Simulation summary

Calculations on orthorhombic ordered PbHf$_{0.5}$Ti$_{0.5}$O$_{3}$ (Pmm2) (+1.6% biaxial strain in the (001) plane) with MS2 yield a calculated minimum vertical band gap of 2.602 eV.
Calculations on trigonal AlBaSiH (P3m1) with GW (G0W0 from LDA) yield a calculated energy gap of 0.9 eV.
Calculations on hexagonal MgLa$_{4}$OS$_{6}$ (P6$_{3}$mc) (+3% uniaxial strain along [0001]) with PBE0 yield a calculated energy gap of 4.5 eV.
Calculations on tetragonal ordered Ge$_{0.5}$Si$_{0.5}$O$_{2}$ (I-4) (-3% uniaxial strain along [100]) with PBEsol (remark: doubtful) yield a hole eff. mass (directional harmonic avg.) of 6.348 m_0.